Simulation summary

According to HSE06 hybrid DFT, SrLa2O4 (Fd-3m) has a net magnetization of 0.00 μB/atom.

At the r2SCAN meta-GGA level, Ba5Bi6O18 (C2/m) shows a ρ of 7.71 g cm⁻³, an energy relative to competing phases of 9 meV per atom, a cohesive energy of the solid of 4.42 eV atom⁻¹ and a Fermi-level density of states of 0.10 per eV per atom.

At the Boltzmann equation in r²SCAN level, BaCaSn₂Te₂O₁₂ (P312) shows a coherence fraction κC/(κP + κC) at room temperature from r2SCAN BTE calculations of 7.01 %, a maximum-to-minimum directional phonon thermal conductivity ratio at room temperature from the r²SCAN functional of 3.1, a lattice thermal conductivity along the least conductive direction at room temperature (r2SCAN) of 2.13 W/(m K), a mean phonon Γ/ω (r2SCAN, 300 K) of 1.0 % and an average κL at room temperature (BTE, r2SCAN) of 5.17 W/(m K).

According to Boltzmann equation in r²SCAN, MgZn₃O₄ (P6₃mc) (temperature: 300) has an average κL at room temperature (BTE, r2SCAN) of 29.46 W/(m K), a lattice thermal conductivity along the least conductive direction at room temperature (r2SCAN) of 28.0 W/(m K), a κL,max/κL,min at room temperature (r2SCAN, BTE) of 1.16, a r2SCAN Boltzmann-equation mean phonon linewidth relative to frequency at room temperature of 1.01 % and a coherence fraction κC/(κP + κC) at room temperature from r2SCAN BTE calculations of 2.04 %.

At the r²SCAN's bands fitted to HSE06's (with spin-orbit coupling) level, Zn₄SbTe₂I (I4̄2m) (temperature: 900, bands: hse06, carriers: electrons, doping: 19) shows a bandgap of the input band structure (HSE06 with SOC) of 1.84 eV.

At the r²SCAN+rVV10 level, Ge₄SbAs₇ (Pmc2₁) shows an E_f of -0.05 eV atom⁻¹.

According to Boltzmann equation in PET-MAD, on a structure that the potential relaxed and DFT didn't, CaGa2Al2As4 (P-3m1) (temperature: 300) has a κC/(κP + κC) at room temperature (phonon BTE, ML potential) of 1.02 %, a relative contribution of four-phonon processes to the scattering of heat-carrying modes at room temperature, from the Boltzmann transport equation with a machine-learned potential of 6.9 %, a mean free path above which phonons carry half of the heat at room temperature (Boltzmann transport, machine-learned potential) of 59.3 nm, a MLIP lattice thermal conductivity in the a direction at room temperature from the phonon BTE of 15.30 W/(m K), a MLIP-based phonon thermal conductivity in the b direction at room temperature from Boltzmann transport theory of 15.30 W/(m K) and a c-axis phonon thermal conductivity κph at room temperature (Boltzmann transport equation, MLFF) of 7.96 W/(m K).

At the HSE06 hybrid DFT level, K₄PbGe₃ (P4̄b2) shows a theoretical direct band gap of 1.32 eV.